First-principles data

HSE06-D3(BJ) on r²SCAN+rVV10 geometries run on monolayer of HfSe2 atop a polar Al2Se3 monolayer isostructural with α-In2Se3, 1×1 stacked on 1×1, lattice mismatch accommodated by straining the polar layer, polarized away from HfSe2 with its sixfold-coordinated side in contact (remark: not checked against measurements) finished: electrostatic potential step (vacuum above minus below) = -1.979 V